Calculated properties

According to VASP (PBEsol with hybrid band edges), Cu2O doped to 10^17.1 cm⁻³ with sodium and grown at 800 °C with the anion chemical potential a fraction 0.62 of the way from the anion-poor to the anion-rich limit has an acceptor transition level relative to the VBM of 0.145 eV and a log10 of the compensating charge concentration in cm⁻³ of 18.84.
According to HSE06 with PBEsol spin-orbit shift, MoS2 grown at 1100 °C with anion share 0.9, incorporating 20% WS2 and 10^20.26 niobium atoms per cm³ has an acceptor transition level relative to the VBM of 0.169 eV.
At the HSE06 with charged-cell correction level, MoSe2 grown at 1100 °C with anion share 0.65, incorporating 40% WSe2 and 10^20.5 niobium atoms per cm³ shows an acceptor transition level relative to the VBM of 0.146 eV.
According to HSE (33% exact exchange), AlN incorporating 2% GaN and 10^15.2 magnesium atoms per cm³, grown at 1250 °C with anion share 1 under a hydrogen pressure of 10^0 bar and subsequently heat-treated at 1250 °C (remark: hydrogen from H2 or its compound with the anion, whichever gives it the lower chemical potential) has an acceptor transition level relative to the VBM of 0.900 eV.
At the HSE06 with PBEsol spin-orbit shift level, WS2 doped to 10^20.6 cm⁻³ with niobium and grown at 1100 °C with the anion chemical potential a fraction 0.8 of the way from the anion-poor to the anion-rich limit shows an acceptor transition level relative to the VBM of 0.177 eV.
According to HSE (33% exact exchange), cubic GaN, doped with 10^15.5 cm⁻³ Mg, grown at 900 °C with anion share 1 and 10^−1 bar of hydrogen, annealed at 900 °C (remark: hydrogen from H2 or its compound with the anion, whichever gives it the lower chemical potential) has an acceptor transition level relative to the VBM of 0.351 eV.
At the HSE (33% exact exchange) level, SnO doped to 10^18.7 cm⁻³ with lithium and grown at 520 °C with the anion chemical potential a fraction 1 of the way from the anion-poor to the anion-rich limit shows an acceptor transition level relative to the VBM of 0.0606 eV.
According to HSE with 33% exact exchange, 10^18 cm⁻³ Li-doped CuInSe2 from growth at 600 °C, Cu share 0.76 and anion share 1 has an acceptor transition level relative to the VBM of 0.0386 eV and a chemical potential excess over saturation of -0.658 eV.
At the HSE (33% exchange) with PBEsol spin-orbit shift level, phosphorus-doped ZnTe with a dopant concentration of 10^17.05 cm⁻³, annealed at 400 °C after growth at 900 °C, an anion share of 0.4 and a hydrogen partial pressure of 10^0 bar shows an acceptor transition level relative to the VBM of 0.0447 eV.
According to HSE06 with charged-cell correction, the 4H polytype of SiC containing 10^18.82 Al dopant atoms/cm³ after growth at 1600 °C with anion share 1 has an acceptor transition level relative to the VBM of 0.213 eV.
At the VASP (PBEsol with hybrid band edges) level, sodium-doped Cu2O (10^18.5 cm⁻³) codoped with silver (10^20.5 cm⁻³) and grown at T = 900 °C with anion share 1 shows an acceptor transition level relative to the VBM of 0.145 eV and a log10 of the compensating charge concentration in cm⁻³ of 19.34.
At the HSE (33% exact exchange) with charged-cell correction level, GaP doped to 10^17.2 cm⁻³ with beryllium and grown at 800 °C with the anion chemical potential a fraction 0.35 of the way from the anion-poor to the anion-rich limit shows an acceptor transition level relative to the VBM of 0.0392 eV.
At the HSE (33% exact exchange) level, AlN grown at 1100 °C with anion share 1, incorporating 3% GaN and 10^15.8 magnesium atoms per cm³ shows an acceptor transition level relative to the VBM of 0.895 eV.
According to VASP (PBEsol), ZnTe grown at 1000 °C with anion share 1, incorporating 10% CdTe and 10^20.7 lithium atoms per cm³ has an acceptor transition level relative to the VBM of 0.0452 eV.
According to HSE (33% exact exchange) with charged-cell correction, SnSe doped to 10^18.93 cm⁻³ with sodium and grown at 345 °C with the anion chemical potential a fraction 1 of the way from the anion-poor to the anion-rich limit has an acceptor transition level relative to the VBM of 0.00300 eV.
At the HSE (25% exact exchange, 33% in cubic BN) level, BP doped to 10^18.95 cm⁻³ with beryllium and grown at 1100 °C with the anion chemical potential a fraction 0.24 of the way from the anion-poor to the anion-rich limit shows an acceptor transition level relative to the VBM of 0.0820 eV.
At the HSE06 with charged-cell correction level, WS2 with 5% MoS2, doped with 10^20.6 cm⁻³ Ta, grown at 1100 °C with anion share 0.7 and 10^−4 bar of hydrogen, annealed at 675 °C (remark: hydrogen from H2 or its compound with the anion, whichever gives it the lower chemical potential) shows an acceptor transition level relative to the VBM of 0.188 eV.
At the VASP (PBEsol with hybrid band edges) level, GaN grown at 880 °C with anion share 1, incorporating 30% AlN and 10^15.5 magnesium atoms per cm³ shows an acceptor transition level relative to the VBM of 0.736 eV.
According to HSE (33% exact exchange) with charged-cell correction, GaAs doped to 10^19.4 cm⁻³ with zinc and grown at 1000 °C with the anion chemical potential a fraction 0.5 of the way from the anion-poor to the anion-rich limit has an acceptor transition level relative to the VBM of 0.0236 eV.
According to HSE (33% exact exchange), SnSe grown at 600 °C with anion share 0.9, incorporating 40% SnS and 10^20.3 sodium atoms per cm³ has an acceptor transition level relative to the VBM of 0.00236 eV.
According to HSE (25% exact exchange in Si, 33% in Ge), Ge_(1−x)Si_x (x = 35%) doped with 10^19.83 cm⁻³ Ga and grown at 900 °C has an acceptor transition level relative to the VBM of 0.0244 eV.
According to HSE (33% exact exchange) with PBEsol spin-orbit shift, GaAs, doped with 10^16.6 cm⁻³ Zn, grown at 600 °C with anion share 0.5 and 10^−1 bar of hydrogen, annealed at 450 °C has an acceptor transition level relative to the VBM of 0.0236 eV.
At the HSE (33% exact exchange) with PBEsol spin-orbit shift level, GaAs doped to 10^18.36 cm⁻³ with beryllium and grown at 500 °C with the anion chemical potential a fraction 0.57 of the way from the anion-poor to the anion-rich limit shows an acceptor transition level relative to the VBM of 0.0205 eV.
At the VASP (PBEsol) level, GeO2, doped with 10^15.6 cm⁻³ Al, grown at 1250 °C with anion share 1 and 10^0 bar of hydrogen, annealed at 650 °C (remark: hydrogen from H2 or its compound with the anion, whichever gives it the lower chemical potential) shows an acceptor transition level relative to the VBM of 0.112 eV.